Relaxed structures from a DFT study of interstitial C near the interface of SiO2 on the polar faces of 4H-SiC (model 3)

They can include metastable forms and reference structures, such as a clean host or a free molecule. Learned potentials proposed many of the starting structures, and made any amorphous part.

A periodic cell (C92H8O62Si119, charge +2), relaxed in HSE06:
281
Lattice="11.0972 0 0 -0.4268 11.089 0 -0.2774 0.1456 26.3739" pbc="T T T"
C 4.122 4.494 0.61
C 3.283 7.484 0.609
C 8.037 0.79 0.678
C 5.033 1.527 0.708
C 10.134 3.015 0.736
C 7.136 3.764 0.685
C 5.512 9.647 0.689
C 0.042 0.057 0.752
C 1.961 2.184 0.752
C 1.159 5.223 0.753
C 9.301 5.97 0.797
C 6.316 6.711 0.769
C 0.34 8.175 0.798
C 8.516 8.981 0.818
C 2.415 10.414 0.837
Si 3.717 2.752 1.236
Si 9.776 1.266 1.274
Si 6.742 2.028 1.31
Si 0.731 3.499 1.338
Si 8.852 4.245 1.319
Si 5.85 4.982 1.301
Si 2.871 5.739 1.269
Si 8.034 7.207 1.346
Si 5.018 7.943 1.307
Si 4.191 10.886 1.281
Si -0.1 6.458 1.367
Si 2.034 8.661 1.375
Si 10.234 9.449 1.404
Si 7.18 10.185 1.367
Si 1.629 0.546 1.621
C 9.736 1.279 3.204
C 6.734 2.023 3.204
C 3.728 2.763 3.169
C 0.753 3.501 3.236
C 8.861 4.239 3.219
C 5.865 4.982 3.197
C 2.891 5.732 3.184
C 8.024 7.218 3.234
C 5.017 7.944 3.206
C 7.173 10.166 3.244
C 4.174 10.891 3.201
C -0.091 6.462 3.256
C 2.046 8.67 3.267
C 10.182 9.429 3.286
C 1.62 0.547 3.415
Si 6.307 0.3 3.84
Si 8.445 2.511 3.83
Si 5.443 3.257 3.81
Si 2.465 4.003 3.821
Si 7.584 5.477 3.827
Si 4.591 6.217 3.823
Si 6.732 8.435 3.839
Si 3.35 1.049 3.877
Si 0.317 1.796 3.9
Si 10.571 4.738 3.852
Si 1.617 6.946 3.862
Si 9.733 7.7 3.87
Si 3.75 9.173 3.853
Si 0.772 9.891 3.936
Si 8.886 10.656 3.865
C 6.308 0.296 5.741
C 8.444 2.515 5.738
C 5.45 3.258 5.717
C 2.471 4.003 5.734
C 7.59 5.478 5.731
C 4.597 6.22 5.729
C 6.736 8.432 5.738
C 3.336 1.046 5.77
C 0.329 1.791 5.789
C 10.583 4.742 5.755
C 1.621 6.955 5.764
C 9.731 7.699 5.769
C 3.748 9.179 5.755
C 0.766 9.908 5.815
C 8.878 10.652 5.765
Si 6.73 2.024 6.336
Si 3.749 2.772 6.349
Si 8.875 4.245 6.343
Si 5.88 4.985 6.324
Si 5.029 7.944 6.343
Si 1.619 0.558 6.393
Si 9.721 1.289 6.374
Si 0.767 3.516 6.37
Si 2.897 5.724 6.354
Si -0.086 6.468 6.372
Si 8.02 7.203 6.35
Si 2.046 8.68 6.386
Si 10.152 9.42 6.399
Si 7.167 10.153 6.355
Si 4.179 10.899 6.371
C 6.726 2.021 8.231
C 3.74 2.767 8.242
C 8.889 4.25 8.238
C 5.884 4.987 8.222
C 8.028 7.206 8.246
C 5.032 7.946 8.24
C 1.614 0.56 8.304
C 9.727 1.286 8.261
C 0.774 3.515 8.275
C 2.897 5.73 8.271
C -0.08 6.479 8.278
C 2.037 8.689 8.283
C 10.155 9.423 8.301
C 7.169 10.146 8.252
C 4.167 10.898 8.267
Si 8.016 0.788 8.845
Si 7.176 3.75 8.814
Si 4.183 4.474 8.829
Si 6.323 6.717 8.835
Si 10.997 0.061 8.919
Si 5.01 1.539 8.865
Si 2.05 2.285 8.912
Si 10.161 3.006 8.868
Si 1.178 5.237 8.881
Si 9.31 5.981 8.867
Si 3.326 7.476 8.85
Si 0.337 8.201 8.928
Si 8.452 8.921 8.901
Si 5.458 9.673 8.862
Si 2.463 10.408 8.91
C 8.005 0.781 10.722
C 7.187 3.751 10.687
C 4.189 4.466 10.74
C 6.329 6.72 10.724
C -0.111 0.068 10.84
C 4.989 1.543 10.77
C 2.053 2.29 10.844
C 10.174 3.001 10.762
C 1.195 5.246 10.823
C 9.335 5.985 10.767
C 3.327 7.493 10.763
C 8.458 8.91 10.824
C 5.452 9.673 10.756
C 2.454 10.405 10.827
C 0.342 8.212 10.867
Si 2.939 5.747 11.153
Si 6.724 2.025 11.271
Si 8.902 4.248 11.299
Si 5.914 4.983 11.253
Si 5.053 7.947 11.334
Si 1.603 0.559 11.439
Si 9.667 1.297 11.403
Si 0.76 3.509 11.432
Si 8.033 7.165 11.409
Si 7.164 10.155 11.361
Si 4.169 10.896 11.392
Si 3.753 2.777 11.48
Si -0.079 6.491 11.459
Si 2.044 8.694 11.482
Si 10.146 9.443 11.498
C 6.698 2.005 13.087
C 8.924 4.247 13.13
C 5.896 4.954 13.078
C 3.171 5.799 13.058
C 5.054 7.937 13.222
C 7.14 10.135 13.239
C 1.591 0.589 13.335
C 9.579 1.299 13.321
C 0.69 3.492 13.35
C 8.005 7.107 13.342
C 4.18 10.877 13.292
C -0.106 6.487 13.402
C 3.776 2.777 13.536
C 2.074 8.696 13.46
C 10.137 9.461 13.464
Si 6.32 0.342 13.774
Si 8.272 2.65 13.844
Si 4.926 6.237 13.843
Si 6.771 8.405 13.823
Si 0.18 1.747 13.86
Si 5.654 3.295 13.917
Si 10.496 4.748 13.938
Si 7.575 5.252 13.876
Si 3.347 0.982 13.971
Si 9.654 7.703 14.014
Si 3.855 9.165 13.984
Si 8.764 10.672 13.99
C 2.465 5.501 14.061
Si 0.771 10.003 14.067
Si 2.273 3.61 14.304
Si 1.388 7.174 14.26
C 7.171 3.74 15.099
O 6.448 0.567 15.384
O 4.918 5.962 15.422
O 6.708 8.271 15.438
O -0.054 1.752 15.462
H 9.636 7.665 15.492
O 3.332 0.793 15.594
O 10.241 4.83 15.561
O 4.23 9.101 15.599
O 8.445 10.684 15.615
O 0.958 10.182 15.702
O 1.943 3.34 15.872
O 1.451 7.371 15.859
H 7.187 3.727 16.184
Si 5.574 8.749 16.494
Si 7.113 11.12 16.457
Si 1.896 11.153 16.64
Si 0.788 2.43 16.651
Si 4.736 6.062 17.041
Si 10.488 4.814 17.17
O 3.171 5.957 17.275
Si 1.782 6.73 17.337
O 6.307 9.957 17.264
O 1.48 1.219 17.424
O 7.916 1.206 17.464
O 5.273 7.519 17.488
O -0.231 3.283 17.553
O 0.702 5.61 17.583
O 5.444 4.835 17.767
O 2.686 10.441 17.827
O 9.335 5.55 18.018
O 1.796 7.727 18.579
Si 7.591 1.666 18.966
O 7.006 3.172 18.961
Si 5.689 4.079 19.188
Si 9.582 6.272 19.484
O 10.467 7.645 19.47
Si 2.556 10.501 19.454
O 4.437 3.147 19.596
O 6.522 0.673 19.676
O 8.98 1.617 19.786
Si 0.855 8.202 19.833
O 3.81 9.597 19.934
O 1.13 9.807 19.862
O 3.04 0.925 20.038
O 8.119 6.673 19.996
O 5.943 5.205 20.307
O 10.364 5.154 20.364
O 5.824 7.838 20.541
Si 3.822 2.167 20.749
Si 6.729 6.529 20.799
Si 4.743 8.92 21.072
Si 6.263 0.588 21.291
O 1.268 7.643 21.291
Si 9.038 1.673 21.398
O 5.005 1.527 21.646
O 2.913 3.059 21.732
O 5.565 10.15 21.746
O 9.405 3.165 21.842
Si 10.338 4.472 21.835
O 10.108 0.638 22.003
O 7.583 1.225 21.972
O 2.758 5.71 22.105
O 3.757 8.144 22.073
O 0.686 4.127 22.432
O 7.089 6.331 22.362
Si 2.43 7.277 22.362
Si 2.285 4.25 22.623
O 9.63 5.54 22.791
O 8.768 9.623 23.275
Si 8.239 5.979 23.434
Si 9.507 11.053 23.454
O 2.006 7.586 23.924
O -0.119 11.049 24.119
O 2.71 4.181 24.199
O 8.648 7.267 24.294
Si 8.069 8.736 24.431
O 9.022 0.814 24.47
O 7.756 4.912 24.514
O 6.463 8.635 24.533
O 5.274 4.113 24.623
O 7.152 2.429 24.674
O 3.969 9.1 24.71
O 5.949 11.111 24.688
O 4.08 6.396 24.774
Si 3.914 4.812 25.109
Si 3.182 7.723 25.082
Si 7.592 0.99 25.197
Si 6.754 3.871 25.205
Si 5.39 9.676 25.205
Si 0.83 0.403 25.569
O 1.371 1.972 25.728
O 8.558 9.408 25.809
O 1.748 10.56 25.805
H 4.764 1.655 25.983
H 9.892 3.184 26.012
H 0.829 5.362 26.029
H 6.055 6.862 26.048
H 9.054 6.135 26.081
H 0.064 8.331 26.075

A periodic cell (C92H8O62Si119, charge +2), relaxed in HSE06:
281
Lattice="11.0972 0 0 -0.4268 11.089 0 -0.2774 0.1456 26.3739" pbc="T T T"
C 4.117 4.513 0.621
C 3.272 7.502 0.595
C 8.03 0.809 0.681
C 5.028 1.547 0.713
C 10.128 3.036 0.737
C 7.13 3.783 0.685
C 5.502 9.666 0.685
C 0.038 0.077 0.758
C 1.956 2.204 0.756
C 1.153 5.243 0.754
C 9.294 5.992 0.793
C 6.308 6.73 0.771
C 0.334 8.197 0.799
C 8.511 8.995 0.818
C 2.412 10.435 0.843
Si 3.713 2.771 1.245
Si 9.771 1.287 1.276
Si 6.737 2.048 1.316
Si 0.726 3.52 1.34
Si 8.846 4.266 1.319
Si 5.845 5.001 1.307
Si 2.864 5.761 1.271
Si 5.008 7.962 1.303
Si 4.187 10.907 1.288
Si -0.106 6.48 1.367
Si 8.026 7.225 1.352
Si 2.03 8.682 1.375
Si 10.228 9.47 1.407
Si 7.174 10.202 1.364
Si 1.625 0.567 1.628
C 9.732 1.303 3.206
C 6.731 2.047 3.209
C 3.726 2.785 3.176
C 0.751 3.525 3.237
C 8.856 4.263 3.219
C 5.862 5.004 3.202
C 2.888 5.756 3.185
C 8.017 7.241 3.237
C 5.011 7.968 3.205
C 7.169 10.188 3.242
C 4.172 10.915 3.207
C -0.096 6.487 3.255
C 2.044 8.694 3.266
C 10.179 9.455 3.287
C 1.619 0.571 3.421
Si 6.305 0.324 3.846
Si 8.443 2.536 3.834
Si 5.441 3.281 3.819
Si 2.463 4.027 3.824
Si 7.579 5.501 3.833
Si 4.589 6.242 3.826
Si 6.726 8.46 3.842
Si 3.35 1.074 3.886
Si 0.314 1.819 3.901
Si 10.567 4.763 3.852
Si 1.615 6.972 3.862
Si 9.727 7.726 3.869
Si 3.747 9.198 3.858
Si 0.77 9.915 3.939
Si 8.881 10.681 3.867
C 6.309 0.326 5.749
C 8.443 2.542 5.742
C 5.452 3.285 5.729
C 2.473 4.029 5.736
C 7.586 5.505 5.737
C 4.599 6.248 5.73
C 6.73 8.462 5.741
C 3.339 1.076 5.782
C 0.327 1.817 5.787
C 10.579 4.77 5.753
C 1.621 6.984 5.76
C 9.724 7.732 5.763
C 3.749 9.208 5.761
C 0.767 9.937 5.818
C 8.874 10.681 5.767
Si 6.732 2.051 6.349
Si 8.872 4.273 6.346
Si 5.876 5.014 6.338
Si 1.619 0.588 6.396
Si 9.721 1.316 6.375
Si 3.752 2.803 6.363
Si 0.766 3.542 6.366
Si 2.9 5.753 6.354
Si -0.092 6.503 6.358
Si 8.015 7.234 6.351
Si 5.027 7.971 6.355
Si 2.047 8.707 6.391
Si 10.15 9.451 6.398
Si 7.164 10.182 6.364
Si 4.183 10.928 6.383
C 8.884 4.28 8.24
C 5.877 5.016 8.24
C -0.088 6.522 8.249
C 8.022 7.239 8.245
C 1.62 0.597 8.308
C 9.732 1.315 8.263
C 6.734 2.05 8.251
C 3.751 2.805 8.264
C 0.776 3.545 8.266
C 2.898 5.762 8.257
C 5.028 7.972 8.252
C 2.043 8.722 8.286
C 10.156 9.463 8.299
C 7.168 10.177 8.266
C 4.179 10.931 8.284
Si 7.17 3.784 8.831
Si 1.175 5.286 8.843
Si 9.31 6.017 8.849
Si 6.319 6.746 8.849
Si -0.091 0.098 8.925
Si 8.03 0.816 8.863
Si 5.021 1.574 8.886
Si 2.059 2.324 8.912
Si 10.162 3.037 8.858
Si 4.17 4.521 8.866
Si 3.321 7.493 8.871
Si 0.338 8.238 8.915
Si 8.456 8.952 8.902
Si 5.459 9.692 8.883
Si 2.472 10.445 8.911
C 8.041 0.804 10.748
C 7.18 3.784 10.711
C 1.154 5.309 10.727
C 9.328 6.022 10.739
C 6.327 6.743 10.741
C -0.084 0.112 10.85
C 5.016 1.58 10.809
C 10.175 3.034 10.755
C 4.157 4.536 10.791
C 3.308 7.502 10.775
C 0.345 8.258 10.847
C 8.472 8.941 10.82
C 5.457 9.681 10.791
C 2.473 10.458 10.818
C 2.066 2.348 10.864
Si 6.766 2.047 11.301
Si 0.755 3.609 11.342
Si 8.904 4.29 11.279
Si 5.899 5.017 11.296
Si 2.838 5.785 11.295
Si 1.633 0.607 11.45
Si 9.712 1.337 11.438
Si -0.093 6.536 11.418
Si 8.04 7.196 11.395
Si 5.025 7.936 11.358
Si 7.18 10.172 11.376
Si 4.185 10.924 11.412
Si 3.78 2.834 11.482
Si 2.055 8.746 11.453
Si 10.161 9.484 11.491
C 6.824 1.987 13.119
C 8.953 4.293 13.103
C 5.877 4.982 13.145
C 2.719 5.689 13.191
C 1.673 0.657 13.348
C 0.869 3.741 13.258
C 8.045 7.13 13.313
C 4.994 7.834 13.275
C 7.173 10.124 13.251
C 4.224 10.888 13.307
C 9.727 1.384 13.397
C -0.084 6.566 13.371
C 2.088 8.769 13.401
C 10.17 9.514 13.451
C 2.049 4.483 13.715
Si 4.532 6.057 13.722
Si 6.369 0.327 13.795
C 3.988 2.757 13.754
Si 6.755 8.349 13.786
Si 0.379 1.919 13.874
Si 8.384 2.691 13.865
Si 5.816 3.279 13.935
Si 10.498 4.869 13.898
Si 7.585 5.312 13.864
Si 3.416 0.992 14.032
Si 1.591 7.091 14.004
Si 9.697 7.758 13.99
Si 3.857 9.162 13.956
Si 8.816 10.705 14.007
Si 0.803 10.035 14.053
Si 3.141 3.838 15.013
C 7.277 3.777 15.11
O 6.448 0.487 15.418
O 4.217 5.227 15.409
O 6.741 8.189 15.395
O 0.28 2.051 15.469
O 10.225 4.76 15.515
H 9.675 7.702 15.471
O 3.331 0.763 15.65
O 1.881 7.124 15.629
O 4.228 9.089 15.577
O 8.463 10.65 15.631
O 0.967 10.151 15.708
H 7.284 3.764 16.195
O 2.398 3.365 16.352
Si 5.556 8.607 16.404
Si 7.098 10.986 16.477
Si 1.891 11.105 16.677
Si 1.036 2.516 16.801
Si 10.476 4.837 17.12
Si 4.521 5.753 17.051
O 5.208 7.194 17.123
Si 1.8 6.778 17.23
O 6.293 9.774 17.25
O 0.516 5.899 17.378
O 7.884 1.049 17.515
O 1.468 1.15 17.497
O -0.011 3.414 17.62
O 3.056 5.85 17.63
O 5.339 4.577 17.72
O 2.711 10.419 17.86
O 9.295 5.44 18.035
O 1.735 7.878 18.385
Si 7.571 1.558 18.997
O 6.996 3.069 18.97
Si 5.678 3.963 19.202
O 10.484 7.59 19.443
Si 9.598 6.217 19.469
Si 2.553 10.466 19.485
O 6.492 0.596 19.728
O 4.441 3.071 19.703
O 8.968 1.537 19.8
Si 0.868 8.186 19.751
O 1.115 9.79 19.877
O 8.146 6.641 19.991
O 3.799 9.55 19.968
O 3.032 0.876 20.099
O 5.955 5.185 20.201
O 10.398 5.118 20.358
O 5.839 7.804 20.462
Si 6.736 6.492 20.749
Si 3.813 2.091 20.845
Si 4.766 8.86 21.068
O 1.371 7.568 21.161
Si 6.263 0.518 21.347
Si 9.033 1.642 21.409
O 4.993 1.432 21.731
O 2.896 2.978 21.82
O 9.377 3.149 21.815
Si 10.329 4.444 21.832
O 5.59 10.068 21.776
O 10.123 0.639 22.024
O 7.584 1.181 21.997
O 2.753 5.637 22.109
O 3.824 8.036 22.068
O 7.054 6.28 22.319
Si 2.459 7.217 22.318
O 0.662 4.086 22.46
Si 2.262 4.2 22.667
O 9.603 5.523 22.761
O 8.756 9.635 23.28
Si 8.211 5.967 23.402
Si 9.506 11.055 23.474
O 2.012 7.579 23.867
O -0.121 11.047 24.135
O 2.682 4.176 24.243
O 8.618 7.267 24.241
Si 8.055 8.737 24.426
O 9.021 0.825 24.483
O 7.735 4.918 24.501
O 6.45 8.641 24.541
O 5.255 4.114 24.629
O 7.141 2.439 24.673
O 3.959 9.109 24.692
O 5.948 11.119 24.683
O 4.065 6.398 24.769
Si 3.901 4.819 25.125
Si 3.168 7.731 25.055
Si 7.585 1.003 25.201
Si 6.74 3.88 25.206
Si 5.377 9.688 25.203
Si 0.829 0.418 25.579
O 1.368 1.988 25.732
O 8.562 9.391 25.806
O 1.75 10.579 25.811
H 4.757 1.676 25.989
H 9.887 3.205 26.013
H 0.825 5.382 26.03
H 6.049 6.876 26.05
H 9.043 6.158 26.076
H 0.057 8.356 26.076

A periodic cell (C92H8O62Si119, charge +1, net moment 1 μB), relaxed in HSE06:
281
Lattice="11.0972 0 0 -0.4268 11.089 0 -0.2774 0.1456 26.3739" pbc="T T T"
C 4.125 4.495 0.611
C 3.286 7.484 0.609
C 0.044 0.058 0.749
C 8.039 0.791 0.677
C 5.036 1.528 0.706
C 1.963 2.185 0.75
C 10.137 3.015 0.733
C 7.139 3.765 0.684
C 5.514 9.647 0.687
C 1.163 5.223 0.751
C 9.304 5.971 0.792
C 6.319 6.712 0.766
C 0.343 8.175 0.795
C 8.519 8.981 0.815
C 2.417 10.414 0.832
Si 3.72 2.752 1.239
Si 9.779 1.267 1.276
Si 6.744 2.028 1.313
Si 0.734 3.5 1.34
Si 8.855 4.245 1.319
Si 5.853 4.983 1.303
Si 2.873 5.74 1.272
Si 8.038 7.207 1.346
Si 5.021 7.943 1.309
Si 4.193 10.887 1.282
Si -0.097 6.459 1.367
Si 2.037 8.662 1.376
Si 10.237 9.449 1.404
Si 7.184 10.185 1.367
Si 1.631 0.547 1.62
C 9.74 1.279 3.202
C 6.738 2.023 3.202
C 3.731 2.763 3.167
C 0.757 3.501 3.233
C 8.866 4.239 3.216
C 5.869 4.982 3.195
C 2.895 5.732 3.182
C 8.028 7.218 3.231
C 5.021 7.945 3.204
C 7.177 10.166 3.241
C 4.177 10.891 3.197
C -0.087 6.462 3.252
C 2.049 8.671 3.263
C 10.187 9.43 3.283
C 1.623 0.547 3.412
Si 6.31 0.3 3.842
Si 8.45 2.512 3.833
Si 5.447 3.257 3.812
Si 2.469 4.003 3.824
Si 7.589 5.477 3.828
Si 4.595 6.218 3.825
Si 6.737 8.435 3.841
Si 3.354 1.049 3.879
Si 0.321 1.796 3.903
Si 10.576 4.739 3.855
Si 1.621 6.947 3.865
Si 9.738 7.7 3.873
Si 3.753 9.174 3.855
Si 0.776 9.891 3.939
Si 8.891 10.656 3.868
C 6.312 0.296 5.739
C 8.45 2.514 5.735
C 5.455 3.257 5.713
C 2.477 4.003 5.73
C 7.597 5.478 5.726
C 4.603 6.22 5.724
C 6.741 8.432 5.734
C 3.341 1.046 5.767
C 0.335 1.792 5.788
C 10.589 4.743 5.753
C 1.626 6.956 5.76
C 9.737 7.7 5.766
C 3.753 9.179 5.752
C 0.771 9.909 5.813
C 8.884 10.653 5.764
Si 6.735 2.024 6.34
Si 8.882 4.245 6.347
Si 5.886 4.986 6.327
Si 5.035 7.944 6.347
Si 1.625 0.558 6.4
Si 9.727 1.29 6.379
Si 3.754 2.772 6.353
Si 0.774 3.517 6.378
Si 2.903 5.724 6.359
Si -0.079 6.468 6.378
Si 8.026 7.203 6.353
Si 2.051 8.68 6.391
Si 10.158 9.42 6.404
Si 7.171 10.153 6.358
Si 4.183 10.898 6.376
C 6.731 2.02 8.228
C 3.746 2.767 8.237
C 8.897 4.25 8.234
C 5.892 4.986 8.213
C 8.035 7.206 8.241
C 5.038 7.947 8.232
C 7.174 10.147 8.249
C 1.621 0.561 8.305
C 9.734 1.287 8.26
C 0.783 3.517 8.275
C 2.905 5.73 8.261
C -0.072 6.479 8.277
C 2.043 8.689 8.279
C 10.162 9.424 8.3
C 4.172 10.898 8.267
Si 8.023 0.789 8.848
Si 7.183 3.75 8.814
Si 4.189 4.476 8.834
Si 6.327 6.717 8.834
Si -0.093 0.062 8.925
Si 5.014 1.541 8.871
Si 2.058 2.288 8.921
Si 10.171 3.008 8.874
Si 1.193 5.24 8.896
Si 9.318 5.981 8.87
Si 3.332 7.472 8.858
Si 0.346 8.199 8.936
Si 8.458 8.92 8.904
Si 5.462 9.671 8.866
Si 2.468 10.405 8.919
C 8.013 0.781 10.72
C 7.197 3.747 10.679
C 4.194 4.471 10.719
C 6.333 6.72 10.715
C 3.333 7.49 10.748
C -0.104 0.069 10.839
C 4.992 1.545 10.77
C 2.062 2.293 10.848
C 10.185 3.002 10.764
C 1.205 5.25 10.823
C 9.339 5.985 10.761
C 8.464 8.91 10.82
C 5.457 9.674 10.755
C 2.457 10.399 10.831
C 0.347 8.211 10.867
Si 5.916 4.978 11.246
Si 2.954 5.749 11.227
Si 6.729 2.024 11.272
Si 8.909 4.248 11.301
Si 5.051 7.944 11.335
Si 1.612 0.56 11.447
Si 9.675 1.299 11.408
Si 0.774 3.518 11.449
Si 8.034 7.162 11.406
Si 7.168 10.153 11.363
Si 4.172 10.897 11.397
Si 3.761 2.795 11.492
Si -0.073 6.489 11.469
Si 2.054 8.679 11.499
Si 10.153 9.442 11.501
C 6.706 1.999 13.086
C 8.934 4.246 13.13
C 5.925 4.951 13.061
C 3.15 5.758 13.058
C 5.052 7.92 13.217
C 7.142 10.13 13.237
C 1.597 0.589 13.338
C 9.589 1.301 13.321
C 8.002 7.109 13.329
C 4.178 10.876 13.295
C 0.706 3.5 13.364
C -0.125 6.496 13.393
C 3.783 2.794 13.543
C 2.067 8.681 13.479
C 10.138 9.464 13.46
Si 6.32 0.337 13.77
Si 8.279 2.652 13.841
Si 4.864 6.188 13.794
Si 6.76 8.39 13.809
Si 0.194 1.76 13.862
Si 5.66 3.302 13.903
Si 10.508 4.756 13.93
Si 7.577 5.254 13.861
Si 3.349 0.998 13.975
Si 9.65 7.702 14
Si 3.849 9.148 13.976
Si 8.769 10.673 13.984
C 2.415 5.556 14.14
Si 0.779 9.995 14.065
Si 2.299 3.692 14.341
Si 1.389 7.126 14.3
C 7.176 3.742 15.092
O 6.444 0.558 15.383
O 4.949 5.944 15.392
O 6.719 8.28 15.428
O -0.057 1.743 15.465
H 9.609 7.669 15.478
O 3.333 0.795 15.601
O 10.265 4.839 15.562
O 4.23 9.09 15.597
O 8.447 10.686 15.613
O 0.947 10.195 15.703
O 1.944 3.32 15.898
O 1.298 7.436 15.903
H 7.19 3.732 16.177
Si 7.111 11.11 16.448
Si 5.579 8.741 16.48
Si 1.887 11.156 16.635
Si 0.787 2.422 16.651
Si 4.715 6.069 16.992
Si 10.502 4.808 17.167
O 3.143 6.027 17.183
Si 1.737 6.76 17.321
O 6.307 9.949 17.264
O 1.468 1.208 17.437
O 7.907 1.195 17.465
O 5.288 7.504 17.473
O -0.24 3.272 17.556
O 0.711 5.593 17.627
O 5.369 4.832 17.762
O 2.674 10.438 17.829
O 9.339 5.544 18.014
O 1.792 7.716 18.604
O 6.969 3.173 18.937
Si 7.569 1.672 18.954
Si 5.653 4.081 19.17
Si 2.541 10.496 19.45
Si 9.579 6.262 19.476
O 10.457 7.64 19.487
O 4.412 3.144 19.607
O 6.507 0.679 19.679
O 8.953 1.64 19.788
Si 0.847 8.196 19.841
O 3.798 9.595 19.938
O 1.12 9.802 19.875
O 3.026 0.916 20.05
O 8.114 6.659 19.991
O 5.927 5.201 20.294
O 10.355 5.145 20.367
O 5.821 7.836 20.54
Si 3.805 2.159 20.755
Si 6.72 6.52 20.786
Si 4.736 8.917 21.066
Si 6.251 0.587 21.29
O 1.256 7.642 21.307
Si 9.02 1.679 21.397
O 4.991 1.522 21.653
O 2.899 3.049 21.745
O 5.559 10.147 21.743
Si 10.33 4.471 21.838
O 9.395 3.165 21.858
O 10.094 0.641 21.996
O 7.569 1.223 21.977
O 2.752 5.705 22.108
O 3.756 8.137 22.072
O 0.677 4.128 22.441
O 7.079 6.32 22.352
Si 2.426 7.274 22.365
Si 2.277 4.247 22.629
O 9.624 5.543 22.792
O 8.771 9.624 23.273
Si 8.229 5.978 23.426
Si 9.504 11.057 23.449
O 2.007 7.582 23.929
O -0.122 11.059 24.113
O 2.706 4.184 24.204
O 8.636 7.267 24.285
Si 8.067 8.739 24.427
O 9.018 0.814 24.467
O 7.749 4.912 24.509
O 6.461 8.64 24.528
O 5.271 4.109 24.623
O 7.15 2.43 24.673
O 3.969 9.099 24.709
O 5.946 11.114 24.688
O 4.084 6.395 24.773
Si 3.914 4.812 25.113
Si 3.184 7.722 25.085
Si 7.59 0.991 25.198
Si 6.752 3.871 25.206
Si 5.389 9.678 25.206
Si 0.829 0.406 25.567
O 1.373 1.974 25.724
O 8.56 9.406 25.805
O 1.748 10.562 25.8
H 4.766 1.657 25.982
H 9.896 3.184 26.01
H 0.834 5.362 26.027
H 6.058 6.861 26.046
H 9.058 6.135 26.077
H 0.067 8.332 26.072
